Computed values

a Ga vacancy near the interface between SiO2 and GaN(1-100) (6.2 Å inside the GaN layer from interface no. 2, 4-fold N coordination) was studied in TASK (remark: one site in one model; the defect moves or rebonds away from this site; a broken-symmetry spin state; the same calculation in HSE06 missed its lab check), where its effective U for charge state +2 equals -0.48 eV and its effective U for charge state +1 equals 0.40 eV.
a near-interface H interstitial at coherently strained Al0.5Ga0.5N on GaN(0001) (2.4 Å into the Al0.5Ga0.5N from interface 1, the Ga face, (0001), of GaN against Al0.5Ga0.5N, bonded to 1 N at charge +1, bonded to 1 Al + 2 Ga at charge -1) was studied in TASK (remark: one site in one model; the same calculation in HSE06 missed its lab check), where its effective U for charge state 0 equals -1.90 eV.
Within DFT (r2SCAN), Sc on Hf's site near the interface of monoclinic HfO2(001) on amorphous SiO2 (depth 1.1 Å into m-HfO2 measured from interface 2, 7 O neighbours) (remark: one site in one model; involves a charge at which the stack's own anions bond to each other; the same calculation in HSE06 missed its lab check) is found to have an effective U for charge state 0 of 0.41 eV.
Zn on Hf's site near the interface of amorphous HfO2 on amorphous InGa3Zn2O8 (0.1 Å into the amorphous InGa3Zn2O8 from interface 1, at a site bonded to 6 O) was studied in hybrid DFT (HSE06) (remark: one site in one model; includes a wider rearrangement of the stack; not converged with the cell's size; its depth differs with its charge; this method missed its lab check), where its effective U for charge state -1 equals -0.22 eV.
Zn on Al's site near the interface of amorphous Al2O3 on amorphous In3GaZn2O8 (0.3 Å into the amorphous Al2O3 from interface 1, at a site bonded to 4 O) was studied in hybrid DFT (HSE06) (remark: one site in one model; involves a charge at which the stack's own anions bond to each other; this method missed its lab check), where its effective U for charge state 0 equals 0.62 eV.
Within hybrid DFT (HSE06), an O vacancy near the interface of nitrided SiO2 on 4H-SiC(11-20) (2-coordinated site (all Si) in amorphous SiO2, 2.0 Å away from interface 1) (remark: one site in one model; this method missed its lab check) is found to have an effective U for charge state +1 of -1.44 eV.
a near-interface V_Mo in a-HfO2/1L MoS2 (z = 3.0 Å into the ML MoS2 from interface 1, site with 6 S nearest neighbours) was studied in HISS (remark: one site in one model; includes a wider rearrangement of the stack; the carrier is trapped on other atoms nearby; not converged with the cell's size; the same calculation in HSE06 missed its lab check), where its effective U for charge state +3 equals 0.77 eV, its effective U for charge state +2 equals 0.09 eV, its effective U for charge state +1 equals 0.46 eV, its effective U for charge state 0 equals 0.44 eV and its effective U for charge state -1 equals -0.19 eV.
V_O near the a-La2O3/a-SiO2 interface (layer: amorphous La2O3, distance from interface 1: 0.5 Å, bonded atoms: 2 La + 1 Si) was studied in DFT (r2SCAN) (remark: one site in one model; a nearby site is lower; a lower state of another sort isn't counted; not converged with the cell's size; a lower structure may be missing; the same calculation in HSE06 missed its lab check), where its effective U for charge state +1 equals 1.20 eV.
Within DFT (r2SCAN), an Al vacancy near the interface of Si3N4 deposited on the polar faces of Al0.25Ga0.75N (3.2 Å from interface 1 toward the Al0.25Ga0.75N bulk, metal-polar (0001) Al0.25Ga0.75N/Si3N4 boundary, bonds to 4 N) (remark: one site in one model; the defect moves or rebonds away from this site; the same calculation in HSE06 missed its lab check) is found to have an effective U for charge state -1 of 0.39 eV.
Within HISS, interstitial H near the interface of pseudomorphic Ge on Si(001) (6.8 Å into the Si from interface 1, bonded to 2 Si at charge +1, bonded to 1 Si at charge -1) (remark: one site in one model; the same calculation in HSE06 missed its lab check) is found to have an effective U for charge state 0 of -0.28 eV.
Within TASK, H_i near the a-SiO2/1L-MoS2 interface (ML MoS2, d = 0.4 Å from interface 2, coordinated by 1 O for q = +1 and by 1 S for q = -1) (remark: one site in one model; the same calculation in HSE06 missed its lab check) is found to have an effective U for charge state 0 of -0.10 eV.
an Al vacancy near the interface of Al2O3 on Al0.25Ga0.75N(0001) (4.1 Å into the Al0.25Ga0.75N from interface 2, the N face, (000-1), of Al0.25Ga0.75N against Al2O3, at a site bonded to 4 N) was studied in DFT (r2SCAN) (remark: one site in one model; the defect moves or rebonds away from this site; a broken-symmetry spin state; the same calculation in HSE06 missed its lab check), where its effective U for charge state +2 equals -0.43 eV and its effective U for charge state +1 equals 0.15 eV.